compound & symmetry & case & theory & remark & result \\
\hline
TiCdCl6 & - & 2D sheet, +2.4% equibiaxial in-plane strain & RPBE & without LO-TO splitting & ω_max(Γ) 336 cm⁻¹ \\
monoclinic GeSi3 & No. 12 & - & GFN1-xTB (tight binding) & - & V/N 23 Å³/atom \\
tetragonal AlFeLa2O6 & No. 123 & - & MACE-MPA-0 (machine-learned potential) & - & C44 107.1 GPa \\
monoclinic Pb3NiAu10O12 & No. 5 & - & PBE+U & - & V/N 16 Å³/atom \\
Zn2TiSnO6 & R3 & - & PBEsol & doubtful & hole conductivity effective mass (directional harmonic mean) 2.722 m_0 \\
orthorhombic WGeSi & No. 63 & +0.8% uniaxial strain parallel to [100] & LDA & - & lattice parameter a 4.624 angstrom; b-axis lattice constant 7.953 angstrom; cell parameter along the c axis 4.580 angstrom; density 11.22 g cm⁻³; mean nearest-neighbor separation 2.613 angstrom; minimum first-shell coordination distance d_min of W 2.617 angstrom \\
orthorhombic Ru3CoSi8 & No. 47 & - & PBEsol & - & D(E) averaged from about 0.4 eV below to about 0.4 eV above EF 0.383 states/eV per atom \\
trigonal Zn6Se5Te & No. 156 & - & SevenNet-0 (machine-learned potential) & - & Hill shear modulus 19.77 GPa; polycrystalline Young's modulus (Hill) 52.87 GPa; C11 81.44 GPa; C12 44.67 GPa; C13 34.71 GPa; C33 95.84 GPa \\
AlBAs2 & R3m & -1.5% uniaxial strain along [0001] & PET-OMAD-S (machine-learned potential) & without LO-TO splitting & ω_max(Γ) 636 cm⁻¹ \\
hexagonal Ga3InN4 & No. 187 & - & MACE-MPA-0 (machine-learned potential) & - & V/N 12 Å³/atom \\
orthorhombic Sn4ZnCdO10 & No. 38 & using the MgZnSn4O10 cell parameters & r2SCAN & - & calculated energy band gap 1.5 eV \\
orthorhombic SnAu2Tl2S4 & No. 72 & - & LDA & - & hole conductivity effective mass (directional harmonic mean) 0.980 m_0 \\
AgSbSeTe & P3m1 & - & SevenNet-l3i5 (machine-learned potential) & - & bulk modulus K 54 GPa \\
LuVIn & Fmm2 & -1.5% biaxial strain in the (010) plane & MACE-MPA-0 (machine-learned potential) & - & energy relative to the unstrained structure 3.664 meV atom⁻¹; average in-plane stress (tensile positive) -1.832 GPa \\
ZrO2 & Pca21 & +1% biaxial strain in the (100) plane & PBEsol & - & distance from oxygen to the furthest atom in its first coordination sphere 2.267 angstrom; lattice strain Δd/d0 of the (100) planes -0.707 % \\
trigonal AlGaN2 & No. 156 & - & PBE & without LO-TO splitting & ω_max(Γ) 698 cm⁻¹ \\